Calculated properties

| Formula | Symmetry | Case | Theory | Remark | Result |
|---|---|---|---|---|---|
| a shorted capacitor of polar (Pca21) ZrO2 (001) between Zr(0001) electrodes | - | 8 cation planes thick, hcp Zr strained to fit the film, abrupt single-domain model, polarization counted from cubic fluorite | PBEsol on r2SCAN+rVV10 geometries | the same calculation in HSE06 missed its lab check; the electrode is strained by up to 6.2%; an electrode reconstructed | conduction-band offset from the electrode Fermi level (P away from the interface) 0.43 eV; electron Schottky barrier height with polarization pointing toward the interface 0.63 eV; p-type SBH (polarization away from the interface) 3.38 eV; EF − EV at the interface that the polarisation points towards 3.18 eV |
| KNbO3 (perovskite) | - | fully relaxed, space group R3m, pseudocubic a ≤ b ≤ c, single-domain response at constant strain, 0 K | LDA | the same calculation in r2SCAN+rVV10 missed its lab check; seems to include a switch that may be irreversible; the cell is polar, so this may be a frozen ferroelectric's response; one mode may be slightly unstable | effective k value along b over ±1 MV/cm 265; induced polarisation along the b axis at 1 MV/cm, in the stiffer sense 5.24 μC/cm2; energy-storage density W at E = 1 MV/cm (E ∥ b, stiffer polarity) 2.37 J/cm³; field-induced polarization at 1 MV/cm along b in the softer sense 41.55 μC/cm2; Wst (1 MV/cm, E ∥ b, softer sense) 1.02 J/cm³ |
| surface reaction C2H5_ads → C2H4_ads + H_ads on single-crystal Mo(111) | - | - | r2SCAN+rVV10//rev-vdW-DF2 | the same calculation in rev-vdW-DF2 missed its lab check | activation barrier relative to the adsorbed reactant 0.51 eV |
| regular Si-O bond near the interface of SiO2 on the polar faces of GaN | - | 1.3 Å into the amorphous SiO2 from interface 1, the Ga face, (0001), of GaN against SiO2, total charge 0, reaction: Si-O + H2O → Si-OH + H-O | r2SCAN | one path at one site in one model; an end point may not be fully relaxed; more than one step, with one saddle converged; the products have a lower arrangement; not checked against measurements | reverse barrier 2.01 eV |
| S⁻ + MnS⁺ ion-pair channel of gas-phase MnS2 under electron impact | - | - | ωB97M-V//ωB97X-D3(BJ) | not checked against measurements; spin-contaminated | 0 K thermochemical limit for the reaction 8.82 eV |
| OH-terminated amorphous InGaZnO4 (6.9 OH nm⁻²) | - | N atom (bonded to 2 C and Hf) of intact adsorbed Hf(NMe2)4, coverage 0.86 × 10¹⁴ cm⁻² | r2SCAN on r2SCAN+rVV10 geometries | one small patch, and a learned potential made the glass; the surface is metastable, as it has a lower form | Q_Bader of N (ground state) -1.28 e; final-state Bader charge of N, including the core-hole charge -1.21 e; extra electrons in the adsorbate's Bader volumes with the core hole relative to the ground state (overestimate of charge transfer) 0.15 |
| SiF3I adsorbed on Si-terminated MnP-type RhSi(011) (axes b < a < c) | - | - | RPBE//rev-vdW-DF2 | the same calculation in rev-vdW-DF2 missed its lab check | adsorption energy, with more negative values meaning stronger binding 0.21 eV; formation energy referenced to gas-phase HF, SiH4, HI and H2 -3.77 eV |
| VSi2 | No. 180 | interstitial nitrogen atom (N_{i}) | PBEsol + defect scattering theory | not checked against measurements; only the initial slope, as a whole at.% may add far less | isotropic average of the dilute-limit defect resistivity per at.% 48.9 μΩ cm per at.% |
| gaseous BF2Cl | - | name: chlorodifluoroborane | ωB97M-V//ωB97X-D3(BJ) | - | energy of the relaxed cation relative to the cation at the neutral geometry -0.40 eV |
| polar orthorhombic (Pca21) HfO2 with Ca on 3.12% of the cation sites and compensating vacancies on 1.56% of the O sites | - | +1% biaxially strained (111) film, disorder represented by a single Hf31CaO63 SQS, concerted polarization flip via Pbcm as the oxygens pass between cations from one side of their plane to the other | PBEsol | not checked against measurements | polarization switching barrier 167.1 meV per formula unit; energy of the switched state referenced to the as-built state, dopants staying on the same sites -0.6 meV per formula unit; ferroelectric polarization Ps along c, half of the total reversal 2P_s 67.5 μC/cm2 |
| fifth intermediate in the aqueous cleavage of the Si-N bond of Si(NH2)2F-NHSiH3 (a cluster model of silicon nitride) by H3PO4 | - | 2 further explicit waters, etchant at 1 mol/L, associative path; at this point: adduct | ωB97M-V/SMD//B3LYP-D4 | - | WBI(Si–N_leaving) 0.45; intrinsic atomic orbital partial charge on the central silicon atom 1.82 e; IAO charge on the leaving N -0.92 e |
| Al3Ni | No. 62 | interstitial oxygen atom (O_{i}) | r2SCAN | - | point-defect relaxation volume from a 192-site supercell calculation 7.2 Å^3; separation between the defect atom and its nearest Al neighbour 1.84 Å; Bader net charge of the oxygen atom forming the defect -1.89 e |
| Ni5Al3 | Cmmm | Al on Ni's site, the 4h Ni site, with the a axis shorter than b | r2SCAN | - | point-defect relaxation volume from a 192-site supercell calculation 6.3 Å^3; separation between the defect atom and its nearest Ni neighbour 2.47 Å; displacement of the Al defect atom from its site center 0.15 Å |
| hydroxylated ZrO2 (monoclinic) (-111), 4.5 bridging OH/nm^2 | - | reaction O-H* + O-HfCl3* → (O)2HfCl2* + HCl (later ligand exchange; following O-H* + HfCl4 → O-HfCl3* + HCl; the grafted Hf is bonded to two O and one OH of the surface), 1.33 nm² surface cell | r2SCAN+rVV10 | the saddle may be that of another motion | transition-state interatomic distance of the H–Cl bond made in the reaction 1.30 Å; TS bond length of the O–H bond that is cleaved 2.40 Å; TS bond length of the Hf–Cl bond that is cleaved 2.81 Å; lower bound on ν‡ (imaginary mode, absolute value) 228 1/cm |
| scission of a ring bond in cyclo[CCHCHCHCHCH]*, yielding CHCHCHCCHCH*, on Ru(10-11) | - | - | harmonic transition-state theory on RPBE//rev-vdW-DF2 | - | log10(kf/s⁻¹) at 200 °C 2.2; log10(kf/s⁻¹) at 300 °C 4.1; log10(kf/s⁻¹) at 400 °C 5.5; 300 °C reverse rate constant, log10(k/s⁻¹) 3.5 |
| gaseous Mo(MeCp)⁺ | - | triplet, cation of: (methylcyclopentadienyl)molybdenum | ωB97X-D3(BJ) | - | zero-point energy 3.053 eV |
| silicon dangling bond with three oxygen back bonds near the interface between SiO2 and Si(001) (model 4) | - | within non-crystalline SiO2, 3.3 Å from interface no. 1 | HSE06 | one site in one model; its depth differs with its charge | spin-only total magnetic moment of the supercell, charge state +1 0.00 Bohr magnetons; shortest bond length of the Si atom, to O, charge state +1 1.579 Å; IAO-based partial atomic charge on Si at total charge +1 1.85 e |
| (10-10)-oriented AlN functionalized with a single NH2 at every surface Al site and a single H at every surface N site | - | reaction N-AlMe(OiPr)* + N → N-AlMe(OCMe2)* + NH (hydrogen abstraction by a radical; following N-H* + AlMe2(OiPr) → N-AlMe(OiPr)* + CH4; the grafted Al is bonded to one N and one NH2 of the surface), 0.93 nm² supercell | r2SCAN+rVV10 | - | ΔZPE (adsorbed reactants → transition state) -0.18 eV; zero-point correction to ETS − E(separated reactants) -0.18 eV; change in zero-point energy from isolated reactants to isolated products -0.17 eV |
| Rh(111)/Pca2_1-HfO2(111)/Rh(111) junction in short circuit | - | single-domain film of 6 cation layers, sharp interfaces, fcc Rh electrodes strained to the film lattice, P relative to cubic fluorite | TASK on r2SCAN+rVV10 geometries | the same calculation in HSE06 missed its lab check | conduction-band offset from the electrode Fermi level (P away from the interface) 2.88 eV; electron Schottky barrier height with polarization pointing toward the interface 2.99 eV; p-type SBH (polarization away from the interface) 2.93 eV; EF − EV at the interface that the polarisation points towards 2.83 eV |
| gaseous GaCl3(NMe3) | - | name: trichloro(trimethylamine)gallium | ωB97X-D3(BJ) | - | Hirshfeld charge on Ga 0.40 e; Hirshfeld charge q(Cl) per atom -0.24 e; Hirshfeld charge on the trimethylamine ligand 0.33 e |
| Co | No. 225 | freestanding [100]-oriented nanowire, 0.48 nm in diameter,, 6 atoms per unit cell, T = 300 K, transport along the wire axis | r2SCAN on rescaled PBEsol geometries | not checked against measurements | Sharvin conductance 3.62 G₀; ballistic electrical conductance divided by cross-section area 1.52 ×10¹⁵ S/m²; ballistic conductance per unit area relative to bulk 1.21; relative conductivity σ/σ_bulk (constant-τ approximation, same τ for both) 1.20; relative contribution of the majority spin channel to the total ballistic conductance 54 % |
| W | No. 229 | substitutional lithium atom (Li_{W}) | optB86b-vdW on r2SCAN geometries | not checked against measurements | impurity formation energy of Li with μ_Li = E_bulk(Li) 1.35 eV |
| Si(100)-(2×1), with one OH and one H on each dimer, and every OH on the same side of the row | - | surface Si atom (bonded to 3 Si, and to C of the adsorbate; 1.5 Å below the adsorbate-free surface's top heavy atom) beside reacted AlMe3 (split into C2H7AlO (with OH from the slab, on O) and CH3 (on Si)), coverage 0.85 per nm² | r2SCAN ΔSCF on r2SCAN+rVV10 geometries | its lab check passed, but had no case like this; other products may be lower | Si 2p3/2 core-level binding energy (CLBE, from the surface's pre-adsorption vacuum level, aligned to one measured peak) 103.87 eV; Si 2p3/2 binding energy shift relative to the substrate peak 0.30 eV; Si 2p3/2 XPS shift due to initial-state effects, measured from the substrate's own peak 0.05 eV; final-state contribution to the Si 2p3/2 core-level shift relative to the substrate peak 0.25 eV |
| acetic acid adsorbed on bare α-Al2O3(0001) | - | molecular adsorbate, areal density 0.73 nm⁻² | r2SCAN+rVV10 | at best metastable, as a reacted form is lower in r2SCAN+rVV10 | min. d(O–Al), adsorbate O to surface Al 1.87 Å; largest adsorption-induced change in C-O bond length -0.036 Å; largest change in d(C–C) from the free to the adsorbed molecule -0.023 Å; largest adsorption-induced change in C-H bond length 0.010 Å |